Simulation summary

Within VASP (PBEsol), 4H-SiC grown at T = 2200 °C with anion share 1 and doped with Al to 10^20.2 cm^-3 is found to have a log₁₀(p/cm⁻³) of 19.77 and a supersaturation (μ − μ_sat) of -0.512 eV.